{"formula": "hydroxylated monoclinic HfO2(001), with 7.6 bridging OH per nm²", "case": "Al atom (bonded to 3 Cl, and to O of the surface) of intact adsorbed AlCl3, coverage 0.95 per nm²", "xc": "r²SCAN+rVV10", "remark": "at best metastable, as a reacted form is lower", "Al-Cl bond length (min) [angstrom]": 2.14, "Al-Cl bond length (max) [angstrom]": 2.18, "adsorbate–substrate bond distance d(Al–O) [angstrom]": 1.76, "vertical distance above the highest heavy atom of the adsorbate-free surface [angstrom]": 1.6}
{"formula": "HfZrO4", "sg": "Pc", "case": "La on Zr's site next to W on Hf's site, polar orthorhombic phase, Hf and Zr in alternate (001) planes, charge 0, spin 1/2, about C1 symmetry, nucleus: O with 1 W at 1.94 Å, 1 Zr at 2.24 Å and 1 Hf at 2.25 Å, 1.94 Å from the atom with the most spin", "xc": "DD-PBE0 on HSE06 geometries", "Fermi contact hyperfine coupling a_iso of ¹⁷O [MHz]": 0.33, "axial component of the ¹⁷O hyperfine tensor, (A∥ − A_iso)/2 [MHz]": -9.14, "¹⁷O NQCC [MHz]": 3.82, "local spin population from Voronoi analysis [electrons]": 0.061}
{"formula": "the reaction Co(EtCp)2* → Co(cyclo[C(CHCH3)CHCHCHCH])(EtCp)* + H* on Si-terminated CoSi2(111) precovered with 4.7 I per nm²", "case": "1.49 nm² cell", "xc": "harmonic transition-state theory on RPBE//rev-vdW-DF2", "remark": "may be too fast, as any rise to the separated fragments isn't counted", "log10 of the reactive sticking coefficient at 300 °C, neglecting site blocking by the layer": -18.5}
{"formula": "amorphous oxide of In and Ga in the atomic ratio 1:5", "case": "O atom (bonded to 1 In and 2 Ga; 2.31 Å from the defect) at interstitial H (charge -1; as a hydroxyl; nearest metals Ga at 2.5 Å, In at 2.7 Å, Ga at 2.7 Å, Ga at 2.9 Å and Ga at 2.9 Å)", "xc": "DFT-r2SCAN", "remark": "such values missed their lab check; a learned potential made the glass; metals trap two of the electrons, and in HSE06 such forms are almost never as stable as charge +1", "¹⁷O QCC (C_Q) [MHz]": 5.33, "EFG asymmetry parameter η": 0.17}
{"formula": "BP (F-43m) with S on 3.12% of the P sites (1.3×10²¹ cm⁻³)", "case": "periodic array of neutral dopants, at the undoped r2SCAN lattice, no spin-orbit coupling", "xc": "HSE06 on r²SCAN geometries", "remark": "this method missed its lab check", "computed doping-induced change in the separation of the host-like conduction and valence band edges [eV]": -0.026}
{"formula": "sapphire (Al2O3)", "case": "oxygen divacancy, net magnetization 0 μB (q = +2), 1 μB (q = +1)", "xc": "HISS", "mass-weighted structural difference ΔQ = (Σ m_i ΔR_i²)^½ between charge states +2 and +1 [amu^½ Å]": 1.47, "ΔR_max between charge states +2 and +1 [angstrom]": 0.13}
{"formula": "bare rutile TiO2(110)", "case": "ordered monolayer of the thiol C6HF5S (R-SH → RS* + H*, R = pentafluorophenyl, H* on a surface anion)", "xc": "optB88-vdW on rev-vdW-DF2 geometries", "remark": "not checked against measurements; sensitive to the slab's thickness; a small difference, which magnifies errors", "energy change per molecule added on taking the packing density from 2.09 to 2.61 per nm² (negative if energy is released) [eV]": -0.3}
{"formula": "amorphous GeSe2", "case": "one NH3 molecule", "xc": "transition-state theory on rev-vdW-DF2 on r²SCAN+rVV10 geometries", "remark": "not checked against measurements; a learned potential made the glass; may hold only below about 10^2 Pa; uncertain by an order of magnitude or more; a real film may be far more permeable; in some cells a lower path may be missing, or the top is approximate, as no saddle converged, or one of the path's saddles is unconfirmed, so the barrier may be too low", "common logarithm of the infinite-dilution permeability in mol m⁻¹ s⁻¹ Pa⁻¹ at T = 25 °C (median of 5 supercells)": -19.7}
{"formula": "amorphous In-Ga oxide (In:Ga = 2:1)", "case": "In atom (bonded to 6 O; 2.47 Å from the defect) at an O vacancy (charge 0; the missing O was bonded to 4 In; nearest metals In at 1.8 Å, In at 1.9 Å, In at 2.4 Å, In at 2.5 Å and Ga at 3.5 Å)", "xc": "HSE06 on r²SCAN geometries", "remark": "such values missed their lab check, which had only other elements; a learned potential made the glass", "QCC C_Q for In-115 [MHz]": 269}
{"formula": "GaN(0001), with three F for every four top Ga atoms, after replacing 3.8 N per nm² by 3 F each", "case": "reaction N(surface) + 3/2 F2(g) → 3 F(surface) + 1/2 N2(g), 1.05 nm² cell", "xc": "HSE06//r²SCAN+rVV10", "remark": "not checked against measurements; a rebuilt layer, which a real surface needn't reach; the polar slab has an unscreened field", "average reaction energy from zero to this coverage [eV]": -9.85}
{"formula": "F on O's site in amorphous Ga-Zn oxide (Ga:Zn = 5:1)", "case": "at an O site originally bonded to Ga at 1.85 Å, Ga at 1.85 Å, Ga at 1.89 Å, Fermi level at the conduction band minimum, against ½F2 and ½O2", "xc": "HISS", "remark": "a learned potential made the glass; not checked against measurements; one site in one model; it settled at another place or with other bonds", "E_f (q = +1) [eV]": 0.91}
{"formula": "dissociation of adsorbed WF6 into adsorbed WF5 and F on H-covered, Si-terminated tetragonal WSi2(112) (7.2 H nm⁻²)", "case": "1.24 nm² of surface per periodic cell", "xc": "rev-vdW-DF2", "remark": "this method missed its lab check on clean surfaces' barriers; the layer rearranges into a higher form than its reference, and a lower one may exist; only an estimate, as no saddle converged", "activation energy from the adsorbed reactant [eV]": 0.43}
{"formula": "the aqueous cleavage of the Si-Br bond of Si(SiH3)3-Br (a cluster model of silicon after a halogen's etch) by acid hydrolysis with H3O⁺", "case": "no further explicit waters, etchant at 1 mol/L, direct path with no adduct", "xc": "ωB97M-V/SMD//B3LYP-D4", "remark": "this method missed its lab check; with so few waters the barrier may be far off", "gas-phase electronic contribution to the activation free energy at 25 °C [kJ/mol]": 67.2, "continuum solvation contribution to the Gibbs energy of activation at 25 °C [kJ/mol]": 97.9, "zero-point energy contribution to the Gibbs free energy of activation at 25 °C [kJ/mol]": -4.0, "thermal contribution to the activation enthalpy (excluding zero-point energy) at 25 °C [kJ/mol]": -2.6, "−TΔS‡ at 25 °C [kJ/mol]": 40.2}
{"formula": "gaseous MnCp(C2H4)(CO)2⁻", "case": "doublet, in loosely held pieces, anion of: dicarbonyl(cyclopentadienyl)(ethylene)manganese", "xc": "r²SCAN-D4//ωB97X-D3(BJ)", "electronic energy of the S = 3/2 state relative to the S = 1/2 state [eV]": 0.68}
{"formula": "amorphous In-Ga-Zn oxide (In:Ga:Zn = 1:3:2)", "case": "O atom (bonded to 2 Ga and 1 Zn; 2.56 Å from the defect) at an O vacancy with one H 3.9 Å away (charge -1; as H on metal; the missing O was bonded to 1 Ga and 3 Zn; the metals nearest to the vacant site are Ga at 1.6 Å, Zn at 1.6 Å, Ga at 2.0 Å, Ga at 3.2 Å and Ga at 3.3 Å)", "xc": "DFT-r2SCAN", "remark": "such values missed their lab check; a learned potential made the glass; it may ionize in a larger cell; metals trap two of the electrons, and in HSE06 such forms are almost never as stable as charge +1", "¹⁷O QCC (C_Q) [MHz]": 4.11, "EFG asymmetry parameter η": 0.44}
{"formula": "monoclinic ZrO2", "sg": "P21/c", "case": "Nb on Zr's site next to interstitial F, charge +1, spin 1/2, about C1 symmetry, nucleus: Zr with 7 O at 2.07 to 2.29 Å and 1 F at 2.25 Å, 2.22 Å from the atom with the most spin", "xc": "DD-PBE0 on HSE06 geometries", "remark": "a lower, rearranged state exists; the isotropic part is numerically unsure by about 3 MHz; the isotropic part lacks core polarization", "isotropic component of the ⁹¹Zr hyperfine tensor [MHz]": 3.33}